Calculated properties

Q: What does r2SCAN+rVV10 give for a free-standing (011) film of 6 cation layers cut from polar orthorhombic (Pca21) ZrO2 (polar axis c, with 1 × (F⁻ added on the positive face and O replaced by F on the negative face) per 38 Å² cell) (remark: not checked against measurements)?
A: The change from the bulk in the spacing between cation layers 1 and 2 (counted from the polarization's positive face) is -22.2 %, the change from the bulk in the spacing between cation layers 2 and 3 (counted from the polarization's positive face) is 11.3 %, the change from the bulk in the spacing between cation layers 3 and 4 (counted from the polarization's positive face) is -4.0 %, the change from the bulk in the spacing between cation layers 4 and 5 (counted from the polarization's positive face) is 6.1 % and the change from the bulk in the spacing between cation layers 5 and 6 (counted from the polarization's positive face) is -10.5 %.